* Ba3CdTc2O9 (P-3m1): HSE06 calculated smallest direct band-gap energy E_g,dir 1.46 eV